Computed values

PBEsol ΔSCF on r2SCAN+rVV10 geometries gives a surface Al atom (bonded to 6 Ru and 4 Al, and to C of the adsorbate; level with the adsorbate-free surface's top heavy atom) beside reacted GaMe3 (split into CH3Ga (on Ru), CH3 (on Ru) and CH3 (on Al and Ru)) on RuAl(110) (clean surface) (coverage 1.00 per nm²) (remark: its lab check passed, but had no case like this; other products may be lower) a core-level Al 2p3/2 binding-energy shift (relative to the substrate's own line) of 0.55 eV. r2SCAN predicts that the (32-54) twin boundary in WC-type MoP (remark: not checked against measurements) has a grain boundary energy of 1.841 J/m² and an excess volume per area of 0.29 Å. RPBE//r2SCAN+rVV10 gives the etch step *Hf + *OH + HCl(g) → *Hf-Cl + H2O(g) (HCl turning OH into H2O; once the site has reacted with 1 HCl) on unmodified (-111) face of monoclinic-phase HfO2 (1.31 nm² cell) (remark: not checked against measurements; a barrierless path may exist; other bonds change too) an overall barrier (largest rise from any state to a later one, desorption included) of 0.19 eV. transition-state theory on optB88-vdW//r2SCAN+rVV10 gives the reaction Hacac → acac* + H* (by O-H scission; Hacac = acetylacetone (enol)) on bare (0001) face of ruthenium (1.01 nm² cell, gas at 10 Pa) (remark: r2SCAN+rVV10 missed its lab check on sticking probabilities; with estimated vibrations) a log10 of the rate constant of the reaction from the adsorbed state in s⁻¹ (250 °C) of 5.4. rev-vdW-DF2//r2SCAN+rVV10 predicts that AlCl3 adsorbed on an α-cristobalite SiO2(101) slab carrying 4.9 Si-CH3 per nm² (coverage 0.61 per nm², intact) (remark: not checked against measurements; counts from the monomer, though the vapour can be largely dimers) has an adsorption energy (negative if bound) of -0.63 eV. B3LYP-D4/C-PCM gives the seventh intermediate in the aqueous cleavage of the Si-N bond of SiF2-NH in the ring SiF2NH(SiH2NH)2 (a cluster model of silicon nitride) by acid hydrolysis with H3O⁺ (3 further explicit waters, etchant at 1 mol/L, associative path; at this point: adduct) a Si-N distance (bond to the leaving group) of 2.015 Å. LAK on r2SCAN geometries gives an O atom (bonded to 3 In; 3.57 Å from the defect) at interstitial H (charge +1; as a hydroxyl; nearest metals Zn at 2.6 Å, Ga at 2.7 Å, In at 2.7 Å, Zn at 2.7 Å and Zn at 2.8 Å) in a-InGaZnO4 (cooling rate 270 K/ps) (remark: such values missed their lab check; a learned potential made the glass) a quadrupole coupling C_Q of ¹⁷O of 3.80 MHz. ωB97M-V//ωB97X-D3(BJ) predicts that gaseous CH2tBu (name: neopentyl radical) has an adiabatic electron affinity of 0.12 eV.